NEVPT2 predicts that tetragonal AgMg2AlTe4 in I-42m, No. 121 has a Co²⁺ ⁴T_1(F) absorption band energy of 0.691 eV and a Co²⁺ ⁴T_1(P) band position of 2.27 eV.
NEVPT2 gives orthorhombic Mg2CdTeSe2 in Cmc21, No. 36 a Co²⁺ ⁴T_1(F) absorption band energy of 0.672 eV and a Co²⁺ ⁴T_1(P) band position of 2.26 eV.
NEVPT2 predicts that rhombohedral ZnGaAsS in R3m, No. 160 has a Co²⁺ ⁴T_1(F) absorption band energy of 0.814 eV and a Co²⁺ ⁴T_1(P) band position of 2.35 eV.
NEVPT2 gives tetragonal MgCdTe2 in P-4m2, No. 115 a Co²⁺ ⁴T_1(F) absorption band energy of 0.631 eV and a Co²⁺ ⁴T_1(P) band position of 2.24 eV.